Calculated properties

GGA-PBEsol gives a 5-atom Re cluster on Ti(0001) (lowest form found, unreacted with the surface) (remark: the same calculation in r2SCAN+rVV10 missed its lab check; the program warned about an electronic state; the slab's magnetism may be an artefact) an excess energy per atom relative to the bulk metal of 0.94 eV, an E_bind per atom, free-atom reference (positive = stable) of 7.85 eV and an energy to split into supported clusters of 3 and 2 atoms of 0.98 eV.
GGA-PBEsol predicts that the Rh cluster of 6 atoms on β-Si3N4(10-10) carrying 4.5 NH2/nm² and 4.5 NH/nm² (most stable configuration found, no reaction with the surface) (remark: the same calculation in r2SCAN+rVV10 missed its lab check; may include a change of the surface itself; an atom lies within the surface) has an excess energy per atom relative to the bulk metal of 2.21 eV, an E_bind per atom, free-atom reference (positive = stable) of 4.47 eV, an energy to split into supported clusters of 4 and 2 atoms of 3.32 eV and an energy to split into supported clusters of 3 and 3 atoms of 4.42 eV.
r2SCAN+rVV10 predicts that a 2-atom Al cluster on bare rutile TiO2(110) (lowest form found, unreacted with the surface) (remark: this method missed its lab check; an atom lies within the surface; the lowest form lies wholly beneath the top layer; depends on the slab's thickness) has an excess energy per atom relative to the bulk metal of -1.26 eV and an E_bind per atom, free-atom reference (positive = stable) of 5.00 eV.
rev-vdW-DF2 gives a 3-atom W cluster on bare InP(110) (lowest form found, including any reaction with the surface) (remark: the same calculation in r2SCAN+rVV10 missed its lab check; may include a change of the surface itself; an atom lies within the surface; the lowest form lies wholly beneath the top layer; it reacts with the surface, and a lower structure may well be missing) an excess energy per atom relative to the bulk metal of 1.50 eV.